DFT results

DFT (LDA) run on InAl4P2As3 (space group Imm2), on the lattice of InGa4P2As3 finished: electron effective mass m* = 0.34 mₑ
DFT-PBEsol run on Cr2Ru3Sn (space group P4/mmm), lattice parameters set to Cr2Ru3Al values finished: ⟨dNN⟩ = 2.520 Å, mean distance between the tin site and the 14 closest atoms = 2.822 Å
DFT-PBEsol run on Fe2Co3 (space group P3m1), uniaxially strained by -1% along [0001] (remark: doubtful) finished: total magnetic moment per atom = 1.90 μ_B/atom
DFT (LDA) run on strontium nickelate (SrNiO3) (space group P6_3mc) (remark: doubtful: it includes the strain energy of another functional's geometry) finished: E_form = -1.99 eV/atom
r2SCAN+D3(BJ) run on C18H12Br4 (space group P-1), -1.2% biaxial strain in the (001) plane (remark: doubtful) finished: electron effective mass m* = 0.58 mₑ
hybrid DFT (HSE06) run on NbZnGa (space group P6_3/mmc) finished: calculated E_gap = 0.00 eV
DFT (r2SCAN) run on Cd3Zn4S5Se2 (space group R3m) finished: directional harmonic mean hole mass ⟨1/mh*⟩⁻¹ = 0.500 mₑ
HLE17 run on HfVO4 (space group P4/nmm) finished: N(E) within ~0.4 eV of EF = 0.184 states/eV per atom, spin polarization around the Fermi energy = 83.27 %, highest spin magnetic moment among all atomic sites = 1.286 μB
DFT (r2SCAN) run on MnIr8 (space group I4/mmm) finished: bulk modulus B0 = 330 GPa
HSE06+D3 run on C5H10N2S2 (space group C2/c) finished: calculated Eg^dir = 4.748 eV
CHGNet 0.3.0+D3(BJ) (machine-learned potential) run on SrTiN2O8 (space group C2/c), biaxial ε∥ = -3.6%, (100) plane finished: ΔE vs. the undeformed cell = 14.56 meV/atom, average in-plane stress (σxx + σyy)/2 (tensile > 0) = -5.949 GPa
DFT-PBEsol run on CaLi4P2 (space group Cmmm) (remark: doubtful: two programs disagree under PBEsol) finished: volume = 17.5 Å³/atom